| crystal | system | method | remark | ⁷¹Ga quadrupolar coupling constant C_Q [MHz] |
|---|---|---|---|---|
| amorphous In-Ga-Zn-O (In:Ga:Zn = 2:1:1) | Ga atom (bonded to 4 O at 1.82 to 1.96 Å), defect-free quenched configuration #7 | HSE06 on r²SCAN geometries | such values missed their lab check; a learned potential made the glass | 21.3 |